Calculated properties

tetragonal VZrC₂ in P4/mmm, keeping the HfZrC₂ lattice by GGA-PBE => Drude plasma energy (in the basal plane) 3.619 eV, Drude plasma energy (along c) 4.715 eV, resistivity times mean free path, ρλ (mean over directions) 11.54 10⁻¹⁶ Ω m², resistivity times mean free path, ρλ (in the basal plane) 13.94 10⁻¹⁶ Ω m², resistivity times mean free path, ρλ (along c) 8.586 10⁻¹⁶ Ω m², Poisson's ratio (Hill average) 0.154
tetragonal Sn₂Co in I4/mcm by GGA-PBEsol (remark: doubtful) => Drude plasma energy (in the basal plane) 4.887 eV